compound; symmetry; case; functional; remark; shortest distance between two atoms [Å]
IrPtSi2; P21/m; -; DFT-PBEsol; -; 2.391
TaVH; Cm; -; DFT-PBEsol; -; 1.767
CrPd3Co2O6; C2/m; -; DFT-PBEsol; -; 1.895
Sc2TiSiO7; Cm; -; DFT-PBEsol; -; 1.627
ordered Hf0.5Zr0.5O2; P21; (001)-oriented surface, 10.6 Å film; DFT-PBE; -; 1.948
CoNiGeSi; P21; -; DFT-PBE; -; 2.320
SnMgO2; P21/m; -; DFT-PBEsol; -; 1.993
ZnGa2S4; I-42m; (101) surface, 9.3 Å film; DFT-r2SCAN; doubtful; 2.138
ordered Ge0.5Si0.5O2; P21/c; -; DFT-PBEsol; -; 1.766
AlCu; C2/m; -; DFT-r2SCAN; -; 2.565
TaVO5; P21/m; -; DFT-PBEsol; -; 1.589
Ti4MoN5; C2/m; -; DFT-PBEsol; -; 2.057
ordered Hf0.5Ti0.5O2; P2/c; -; DFT-PBE; -; 1.893
Ni3Sn4; C2/m; -; DFT-r2SCAN; -; 2.533
Sr2InSbN4; C2/m; -; DFT-PBE; -; 2.182
B1 lithium chloride; -; (110)-oriented surface, 9.0 Å film; DFT-PBEsol; doubtful; 2.357
monoclinic cobalt diantimonide; -; -; DFT-PBEsol; -; 2.478
CoPdSi2; P21; -; DFT-PBE; -; 2.365
ordered NbAs0.5P0.5; Pc; -; DFT-PBEsol; -; 2.535
HfMoN2O2; C2/m; -; DFT-r2SCAN; -; 1.771
ordered PdGe0.5Si0.5; P21/m; -; DFT-PBEsol; -; 2.424
YSc2N3; C2/m; -; DFT-PBE; -; 2.254
NaAg4Br5; C2/m; -; DFT-PBE; -; 2.890
VCrPt4; C2/m; -; DFT-PBE; not the ground state; 2.692
Ir4ZnAlB4; C2/m; -; DFT-PBEsol; -; 2.127
ordered Zr0.5Ti0.5N; C2/m; -; DFT-PBE; -; 2.128
Zn3STe2; Cm; -; DFT-PBE; -; 2.373
ordered Cd0.75Zn0.25O; C2/m; -; DFT-PBE; -; 2.231
IrAgTe4; P21/c; -; DFT-PBEsol; -; 2.641
Ba2LaTaO6; C2/m; -; DFT-PBEsol; -; 2.000
Cu2InAlO4; C2/m; -; DFT-PBE; -; 1.864
In2AlPAs2; Cm; -; DFT (LDA); -; 2.344